Calculated properties

compound  space group  system  method  remark  result
CoSi  P213  free-standing 0.76 nm thick (111) film, 12 atomic layers, unlike faces with the top one Co-terminated and cut 0.71 Å above the next Si layer, with 3 F atoms/nm² adsorbed in an ordered layer on the top face, 300 K, current along [10-1]  PBEsol on rescaled r2SCAN geometries  not checked against measurements; functionals differ widely on its moments  ballistic conductance per width G/W at -0.2 eV relative to the Fermi level 3.26 G₀/nm; ballistic conductance per width G/W at -0.1 eV relative to the Fermi level 3.58 G₀/nm; ballistic conductance per width G/W at +0.1 eV relative to the Fermi level 2.60 G₀/nm; ballistic conductance per width G/W at +0.2 eV relative to the Fermi level 2.69 G₀/nm
clean (101̄0) surface of AlN  -  neutral As atom on N's site, slab model with a 1.23 nm² lateral cell  RPBE//r2SCAN+rVV10  r2SCAN+rVV10 missed its lab check; includes a rearrangement of the surface  ΔE_seg from layer 6 to layer 3, negative when the atom prefers layer 3 -0.65 eV